DFT results

HfS₂ (P-3m1) with 2.08% of the Hf sites occupied by Re (3.1×10²⁰ cm⁻³), bulk layered crystal, periodic array of neutral dopants, at the undoped r2SCAN+rVV10 lattice, site symmetry -3m by r2SCAN+rVV10 (remark: not checked against measurements) → mean nearest-neighbor distance of Re 2.462 Å, displacement of Re from the lattice site 0.00 Å, magnetic moment per dopant 3 μB, mean nearest-neighbor distance of the replaced atom in the undoped host 2.539 Å